Simulation summary

The (110) surface of WMoSi4 (space group Cmme) (5.9 Å film) was studied in rev-vdW-DF2, where its calculated band gap equals 0.00 eV.